{"formula": "tetragonal LuIr₂B₂N", "sg": "#139", "xc": "r²SCAN", "mean atomic volume [Å³/atom]": 12}
{"formula": "orthorhombic Nb₂PtAl₃", "sg": "#65", "case": "+1% biaxial strain in the (001) plane", "xc": "PET-OMAD-S (machine-learned potential)", "mean atomic volume [Å³/atom]": 16}
{"formula": "cubic MgPdAgIn", "sg": "#216", "xc": "SCAN", "mean atomic volume [Å³/atom]": 17}
{"formula": "orthorhombic ordered Hf₀.₅Ti₁.₅Ge", "sg": "#42", "xc": "r²SCAN", "mean atomic volume [Å³/atom]": 17}
{"formula": "TiNbSiC", "sg": "P-3m1", "xc": "r²SCAN+rVV10", "mean atomic volume [Å³/atom]": 13}
{"formula": "monoclinic Na₄H₂ClBr", "sg": "#10", "case": "at 6 GPa", "xc": "HSE", "mean atomic volume [Å³/atom]": 16}
{"formula": "tetragonal Ti₂V₂NiZn", "sg": "#119", "xc": "r²SCAN", "mean atomic volume [Å³/atom]": 14}
{"formula": "cubic Ti₂NbZn", "sg": "#225", "xc": "GGA-PBEsol", "mean atomic volume [Å³/atom]": 16}
{"formula": "YCuIn", "sg": "P63/mmc", "xc": "r²SCAN", "mean atomic volume [Å³/atom]": 22}
{"formula": "TaMo3Se7Te", "sg": "P3m1", "case": "at 4.5 GPa", "xc": "optB88-vdW", "mean atomic volume [Å³/atom]": 21}
{"formula": "orthorhombic La₂Pt₃Si", "sg": "#25", "xc": "HSE", "mean atomic volume [Å³/atom]": 22}
{"formula": "tetragonal Cs₂TeCl₄Br₂", "sg": "#139", "xc": "GGA-PBEsol", "mean atomic volume [Å³/atom]": 33}
{"formula": "A15 Cr₃Ge", "case": "-4.5% biaxial strain in the (111) plane", "xc": "r²SCAN", "mean atomic volume [Å³/atom]": 11}
{"formula": "monoclinic Rb₂CaCd₂O₄", "sg": "#12", "xc": "OFR2", "mean atomic volume [Å³/atom]": 19}
{"formula": "orthorhombic AgSn₂Te₃", "sg": "#71", "xc": "PET-MAD-S 1.6 (machine-learned potential)", "mean atomic volume [Å³/atom]": 30}
{"formula": "Au2BrI", "sg": "P-421m", "case": "+0.5% uniaxial strain along [110]", "xc": "PET-MAD-S 1.6+D3(BJ) (machine-learned potential)", "mean atomic volume [Å³/atom]": 29}